First-principles data

Compound; Symmetry; Case; Method; Result
CrMoSe2S2; P-6m2, no. 187; -; r2SCAN+rVV10; "rms vibrational amplitude of chromium along a single axis at T = 0 K 0.040 Å; rms vibrational amplitude of molybdenum along a single axis at T = 0 K 0.032 Å; rms vibrational amplitude of selenium along a single axis at T = 0 K 0.040 Å; rms vibrational amplitude of sulfur along a single axis at T = 0 K 0.045 Å"
Tl3BSe3; P2_1/m, no. 11; holes in the valence band; HSE06 + SOC; "thermopower S with 1e+18 carriers/cm³ at 900 K 588 uV/K; thermopower S with 1e+19 carriers/cm³ at 900 K 409 uV/K; thermopower S with 1e+20 carriers/cm³ at 900 K 219 uV/K; thermopower S with 1e+21 carriers/cm³ at 900 K 81 uV/K"